DFT results

formula	case	theory	remark	result
silicon nitride wet-etch step in which water, aided by H3PO4, cleaves the Si-N bond of the model cluster Si(NH2)2(OH)-NH2 in aqueous solution	3 added explicit waters, c(etchant) = 1 mol/L, along the associative path	ωB97M-V/SMD//B3LYP-D4	this method missed its lab check; ωB97M-V's Si-N barriers are far below those from measured etch rates	maximum Gibbs energy rise from the reactants or any minimum to a later transition state at 25 °C 32.9 kJ/mol; log10 of the Eyring rate constant per bond (s⁻¹) at 25 °C and 1 M etchant 7.0
ethylenediamine-mediated hydrolysis of the Si–O linkage in the SiO2 model compound Si(OSiH3)F2-OSiH3 under aqueous conditions	explicit solvation by 3 further H2O, 1 mol dm⁻³ etchant, associative mechanism as an alternative to the lowest route found	ωB97M-V/SMD//B3LYP-D4	this method missed its lab check	maximum Gibbs energy rise from the reactants or any minimum to a later transition state at 25 °C 51.3 kJ/mol
the aqueous cleavage of the Ge-H bond of GeH(GeH3)2-H (a cluster model of germanium) by NH3	3 further explicit waters, etchant at 1 mol/L, direct path with no adduct	LC-ωPBE-D3(BJ)/SMD//B3LYP-D4	this method missed its lab check; ωB97M-V's barriers for Ge and SiGe are far above those from measured etch rates	maximum Gibbs energy rise from the reactants or any minimum to a later transition state at 25 °C 175.4 kJ/mol; log10 of the Eyring rate constant per bond (s⁻¹) at 25 °C and 1 M etchant -17.9
In–Sb bond cleavage in InCl2(H2O)-SbH2 (a cluster model of InSb) by OH⁻ in aqueous solution	3 further explicit waters, etchant at 1 mol/L, an alternative to the lowest path found, hydrolysis	PBE0-D3(BJ)/SMD//B3LYP-D4	this method missed its lab check; the metal has fewer neighbors than in many solids, so may react far more easily than its film; the metal may hold too few waters; ωB97M-V's barriers on metals are below measured ones	maximum Gibbs energy rise from the reactants or any minimum to a later transition state at 25 °C 145.3 kJ/mol
Si–O bond cleavage in Si(OH)3-OSiH3 (a cluster model of SiO2) by H3PO4 in aqueous solution	3 added explicit waters, c(etchant) = 1 mol/L, along the associative path	PBE0-D3(BJ)/SMD//B3LYP-D4	this method missed its lab check	maximum Gibbs energy rise from the reactants or any minimum to a later transition state at 25 °C 68.3 kJ/mol; log10 of the Eyring rate constant per bond (s⁻¹) at 25 °C and 1 M etchant 0.8
the aqueous oxidation of the Ge-Si bond of GeHF2-SiH3 (a cluster model of SiGe) by H2O2	3 further explicit waters, etchant at 1 mol/L, multistep oxidation	r²SCAN-D4/SMD//B3LYP-D4	this method missed its lab check; ωB97M-V's barriers for Ge and SiGe are far above those from measured etch rates	maximum Gibbs energy rise from the reactants or any minimum to a later transition state at 25 °C 41.4 kJ/mol; log10 of the Eyring rate constant per bond (s⁻¹) at 25 °C and 1 M etchant 5.5
the aqueous oxidation of the Si-Si bond of Si(GeH3)(SiH3)(OH)-SiH3 (a cluster model of SiGe) by peracetic acid	3 further explicit waters, etchant at 1 mol/L, an alternative to the lowest path found, multistep oxidation	PBE0-D3(BJ)/SMD//B3LYP-D4	this method missed its lab check	maximum Gibbs energy rise from the reactants or any minimum to a later transition state at 25 °C 79.9 kJ/mol
Si–O bond cleavage in Si(OH)3-OSiH3 (a cluster model of SiO2) by F⁻ in aqueous solution	1 further explicit water, etchant at 1 mol/L, associative path	DLPNO-CCSD(T)/CBS//B3LYP-D4 plus ωB97M-V/SMD solvation	this method missed its lab check; with so few waters the separated reactants lie too high, so the etchant seems too reactive	maximum Gibbs energy rise from the reactants or any minimum to a later transition state at 25 °C 39.7 kJ/mol; log10 of the Eyring rate constant per bond (s⁻¹) at 25 °C and 1 M etchant 5.8
wet-chemical oxidation of the Si-H bond in a Si(GeH3)2(OH)-H cluster representing SiGe by aqueous HO2⁻	microsolvated by 3 additional H2O, c(etchant) = 1 mol/L, oxidation in multiple steps	PBE0-D3(BJ)/SMD//B3LYP-D4	this method missed its lab check	maximum Gibbs energy rise from the reactants or any minimum to a later transition state at 25 °C 56.5 kJ/mol; log10 of the Eyring rate constant per bond (s⁻¹) at 25 °C and 1 M etchant 2.9
the aqueous cleavage of the Ge-Si bond of Ge(OH)3-SiH3 (a cluster model of SiGe) by HF	3 further explicit waters, etchant at 1 mol/L, associative path	r²SCAN-D4/SMD//B3LYP-D4	this method missed its lab check; ωB97M-V's barriers for Ge and SiGe are far above those from measured etch rates	maximum Gibbs energy rise from the reactants or any minimum to a later transition state at 25 °C 158.6 kJ/mol; log10 of the Eyring rate constant per bond (s⁻¹) at 25 °C and 1 M etchant -15.0
Ge–Si bond oxidation by peracetic acid in water (GeHF2–SiH3 cluster model of SiGe)	+3 explicit H₂O, c(etchant) = 1 mol/L, stepwise oxidation, alternative to the most favorable path found	PBE0-D3(BJ)/SMD//B3LYP-D4	this method missed its lab check; ωB97M-V's barriers for Ge and SiGe are far above those from measured etch rates	maximum Gibbs energy rise from the reactants or any minimum to a later transition state at 25 °C 79.4 kJ/mol
Si(OH)3-SiH3 + HF2⁻ + NH4⁺ (aqueous Si–Si cleavage, Si cluster model)	with 3 extra water molecules treated explicitly, 1 mol L⁻¹ preassembled etchant, via an associative pathway	r²SCAN-D4/SMD//B3LYP-D4	this method missed its lab check	maximum Gibbs energy rise from the reactants or any minimum to a later transition state at 25 °C 71.6 kJ/mol; log10 of the pseudo-first-order Eyring rate constant per bond in s⁻¹ at 25 °C and 1 mol/L preassociated etchant 0.3
In(OH)2(H2O)-OIn(OH)2(H2O) + NH2OH(aq) (In–O cleavage, attack via the etchant's O, In2O3 cluster model)	3 additional explicit waters, etchant concentration 1 mol L⁻¹, via initial coordination of the entering ligand to the metal, not the lowest route located	ωB97M-V/C-PCM//B3LYP-D4	this method missed its lab check; the metal has fewer neighbors than in many solids, so may react far more easily than its film; the metal may hold too few waters; ωB97M-V's barriers on metals are below measured ones; forms with a further bridge, which can be much lower, were left out	maximum Gibbs energy rise from the reactants or any minimum to a later transition state at 25 °C 64.5 kJ/mol
the aqueous cleavage of the Si-H bond of Si(GeH3)F2-H (a cluster model of SiGe) by OH⁻	3 further explicit waters, etchant at 1 mol/L, associative path	DLPNO-CCSD(T)/CBS//B3LYP-D4 plus ωB97M-V/SMD solvation	this method missed its lab check; another path, with a much lower barrier, may be taken instead	maximum Gibbs energy rise from the reactants or any minimum to a later transition state at 25 °C 80.3 kJ/mol; log10 of the Eyring rate constant per bond (s⁻¹) at 25 °C and 1 M etchant -1.3
the aqueous cleavage of the Si-H bond of Si(GeH3)(OH)2-H (a cluster model of SiGe) by HF	3 further explicit waters, etchant at 1 mol/L, an alternative to the lowest path found, associative path	DLPNO-CCSD(T)/CBS//B3LYP-D4 plus ωB97M-V/SMD solvation	this method missed its lab check; a structure keeps a stray imaginary mode	maximum Gibbs energy rise from the reactants or any minimum to a later transition state at 25 °C 79.9 kJ/mol
the aqueous cleavage of the Si-Sn bond of SiH3-SnH3 (a cluster model of SiGeSn) by F⁻	3 further explicit waters, etchant at 1 mol/L, associative path	DLPNO-CCSD(T)/CBS//B3LYP-D4 plus ωB97M-V/SMD solvation	this method missed its lab check	maximum Gibbs energy rise from the reactants or any minimum to a later transition state at 25 °C 68.7 kJ/mol; log10 of the Eyring rate constant per bond (s⁻¹) at 25 °C and 1 M etchant 0.7
Ge–Ge bond oxidation in GeH2(OH)-GeH3 (a germanium cluster model) by H2O2 in aqueous solution	concerted oxidation pathway, an alternative to the lowest one located, 3 additional explicit waters, etchant concentration 1 mol/L	ωB97M-V/C-PCM//B3LYP-D4	this method missed its lab check; probably too high, as this functional overestimates saddles with a long O-O bond; ωB97M-V's barriers for Ge and SiGe are far above those from measured etch rates	maximum Gibbs energy rise from the reactants or any minimum to a later transition state at 25 °C 166.9 kJ/mol
aqueous oxidation of the Si-Si bond of SiHF-Si on an edge of a ten-atom cage cut from silicon and capped with H, as on a (100) face (a cluster model of silicon) by peracetic acid	microsolvated by 3 additional H2O, c(etchant) = 1 mol/L, oxidation in multiple steps	PBE0-D3(BJ)/SMD//B3LYP-D4	this method missed its lab check; a structure keeps a stray imaginary mode	maximum Gibbs energy rise from the reactants or any minimum to a later transition state at 25 °C 60.5 kJ/mol; log10 of the Eyring rate constant per bond (s⁻¹) at 25 °C and 1 M etchant 2.2
Si–Cl cleavage through HF-assisted water attack on SiH3-Cl in aqueous solution	3 added explicit waters, c(etchant) = 1 mol/L, along the associative path	DLPNO-CCSD(T)/CBS//B3LYP-D4 plus ωB97M-V/SMD solvation	this method missed its lab check	maximum Gibbs energy rise from the reactants or any minimum to a later transition state at 25 °C 45.1 kJ/mol; log10 of the Eyring rate constant per bond (s⁻¹) at 25 °C and 1 M etchant 4.9
the aqueous cleavage of the Ti-O bond of TiF3-OTi(OH)3 (a cluster model of TiO2) by HF with H3O⁺	3 further explicit waters, etchant at 1 mol/L, its parts already together, a path on which the metal first binds the new group	ωB97M-V/SMD//B3LYP-D4	this method missed its lab check; the metal has fewer neighbors than in many solids, so may react far more easily than its film; the metal may hold too few waters; ωB97M-V's barriers on metals are below measured ones; forms with a further bridge, which can be much lower, were left out	maximum Gibbs energy rise from the reactants or any minimum to a later transition state at 25 °C 41.8 kJ/mol; log10 of the pseudo-first-order Eyring rate constant per bond in s⁻¹ at 25 °C and 1 mol/L preassociated etchant 5.5
aqueous wet-etch step in which water, with help from HF, breaks the Si-O bond of the low-k OSG model Si(CH3)3-OSiH3	explicit solvation by 3 extra waters, 1 molar etchant, direct channel, not via an adduct	ωB97M-V/SMD//B3LYP-D4	this method missed its lab check	maximum Gibbs energy rise from the reactants or any minimum to a later transition state at 25 °C 108.2 kJ/mol; log10 of the Eyring rate constant per bond (s⁻¹) at 25 °C and 1 M etchant -6.2; log10 of the bimolecular Eyring rate constant per bond (L mol⁻¹ s⁻¹, 25 °C, dilute limit) -6.2
Si-C bond breaking by aqueous F⁻ etchant on SiC or SiCO (both represented by the Si(OH)3-CH2SiH3 cluster)	2 added explicit waters, c(etchant) = 1 mol/L, along the associative path	r²SCAN-D4/SMD//B3LYP-D4	this method missed its lab check	maximum Gibbs energy rise from the reactants or any minimum to a later transition state at 25 °C 116.4 kJ/mol; log10 of the Eyring rate constant per bond (s⁻¹) at 25 °C and 1 M etchant -7.6
hydrolytic cleavage of the silicon–carbon bond of the low-k organosilicate model compound SiF3-CH3 by H3O⁺ in aqueous acid	no further explicit waters, etchant at 1 mol/L, direct path with no adduct	DLPNO-CCSD(T)/CBS//B3LYP-D4 plus ωB97M-V/SMD solvation	this method missed its lab check; with so few waters the separated reactants lie too high, so the etchant seems too reactive	maximum Gibbs energy rise from the reactants or any minimum to a later transition state at 25 °C 199.8 kJ/mol; log10 of the Eyring rate constant per bond (s⁻¹) at 25 °C and 1 M etchant -22.2
hydrolysis of the Si–N bond in the silicon nitride cluster model Si(NH2)2F-NHSiH3 by water in aqueous solution	1 further explicit water, in pure water, associative path	DLPNO-CCSD(T)/CBS//B3LYP-D4 plus ωB97M-V/SMD solvation	this method missed its lab check; ωB97M-V's Si-N barriers are far below those from measured etch rates	maximum Gibbs energy rise from the reactants or any minimum to a later transition state at 25 °C 84.1 kJ/mol; log10 of the reaction rate per bond in 1/s from the Eyring equation for pure water at 25 °C -1.9
the aqueous cleavage of the Si-Si bond of SiH2(OH)-SiF3 (a cluster model of silicon) by F⁻	3 further explicit waters, etchant at 1 mol/L, associative path	r²SCAN-D4/SMD//B3LYP-D4	this method missed its lab check	maximum Gibbs energy rise from the reactants or any minimum to a later transition state at 25 °C 23.8 kJ/mol; log10 of the Eyring rate constant per bond (s⁻¹) at 25 °C and 1 M etchant 8.6
Si-Br bond cleavage in Si(SiH3)3-Br (cluster model of halogen-etched Si) by aqueous OH⁻	explicit solvation by 3 extra waters, 1 molar etchant, direct channel, not via an adduct	LC-ωPBE-D3(BJ)/SMD//B3LYP-D4	this method missed its lab check; rough, as its top isn't a saddle	maximum Gibbs energy rise from the reactants or any minimum to a later transition state at 25 °C 44.6 kJ/mol; log10 of the Eyring rate constant per bond (s⁻¹) at 25 °C and 1 M etchant 5.0
aqueous cleavage of the Ge-O bond of GeH2(GeH3)-OH (a cluster model of germanium) by HF with H3O⁺	with 3 extra water molecules treated explicitly, 1 mol L⁻¹ preassembled etchant, via an associative pathway	PBE0-D3(BJ)/SMD//B3LYP-D4	this method missed its lab check; rough, as its top isn't a saddle	maximum Gibbs energy rise from the reactants or any minimum to a later transition state at 25 °C 16.8 kJ/mol; log10 of the pseudo-first-order Eyring rate constant per bond in s⁻¹ at 25 °C and 1 mol/L preassociated etchant 9.9
aq. H2O2 oxidation of Ge(GeH3)(SiH3)(OH)-SiH3 (Ge-Si bond, SiGe cluster model)	+3 explicit H₂O, c(etchant) = 1 mol/L, stepwise oxidation, alternative to the most favorable path found	ωB97M-V/C-PCM//B3LYP-D4	this method missed its lab check; rough, as a constrained structure stands in for a saddle; ωB97M-V's barriers for Ge and SiGe are far above those from measured etch rates	maximum Gibbs energy rise from the reactants or any minimum to a later transition state at 25 °C 100.0 kJ/mol
aqueous cleavage of the In-O bond of In(OH)2(H2O)-OZn(OH)(H2O)2 (a cluster model of an oxide of In, Ga, Zn or Sn, such as IGZO or ITO) by oxalic acid	3 added explicit waters, c(etchant) = 1 mol/L, via initial addition of the new group to the metal	ωB97M-V/SMD//B3LYP-D4	this method missed its lab check; the metal has fewer neighbors than in many solids, so may react far more easily than its film; the metal may hold too few waters; ωB97M-V's barriers on metals are below measured ones; forms with a further bridge, which can be much lower, were left out	maximum Gibbs energy rise from the reactants or any minimum to a later transition state at 25 °C 43.6 kJ/mol; log10 of the Eyring rate constant per bond (s⁻¹) at 25 °C and 1 M etchant 5.2
aqueous cleavage of the Si-N bond of Si(OH)3-N(SiH3)2 (a cluster model of silicon nitride) by HO2⁻ (keeping its O-O bond)	3 added explicit waters, c(etchant) = 1 mol/L, along the associative path	PBE0-D3(BJ)/SMD//B3LYP-D4	this method missed its lab check; ωB97M-V's Si-N barriers are far below those from measured etch rates	maximum Gibbs energy rise from the reactants or any minimum to a later transition state at 25 °C 76.8 kJ/mol; log10 of the Eyring rate constant per bond (s⁻¹) at 25 °C and 1 M etchant -0.7
aqueous HCl etch reaction that breaks the In-O bond of [In(OH)3-OSi(OH)3]⁻ (In-silicate model cluster)	etchant conc. 1 M, its parts pre-associated, 3 added explicit waters, alternate to the lowest path located, metal takes up the entering group first	LC-ωPBE-D3(BJ)/SMD//B3LYP-D4	this method missed its lab check; the metal has fewer neighbors than in many solids, so may react far more easily than its film; the metal may hold too few waters; ωB97M-V's barriers on metals are below measured ones; forms with a further bridge, which can be much lower, were left out	maximum Gibbs energy rise from the reactants or any minimum to a later transition state at 25 °C 36.3 kJ/mol
Zr–O bond cleavage in Zr(OH)2F-OZr(OH)3 (a cluster model of ZrO2) by HCl in aqueous solution	route starting with metal binding of the new group, in 1 M pre-associated etchant with 3 extra explicit solvent waters	ωB97M-V/SMD//B3LYP-D4	this method missed its lab check; the metal has fewer neighbors than in many solids, so may react far more easily than its film; the metal may hold too few waters; ωB97M-V's barriers on metals are below measured ones; forms with a further bridge, which can be much lower, were left out	maximum Gibbs energy rise from the reactants or any minimum to a later transition state at 25 °C 53.8 kJ/mol; log10 of the pseudo-first-order Eyring rate constant per bond in s⁻¹ at 25 °C and 1 mol/L preassociated etchant 3.4